Simulation summary

Compound, Space group, Case, Theory, Energy in PBEsol above the mixture of its competing phases [meV per atom]
CoGe2 (cobalt digermanide), Cmce, compare: mixture, PBEsol against the same mixture relaxed again, -48
LiSr2Zn, Amm2, compare: mixture, PBEsol against the same mixture relaxed again, 41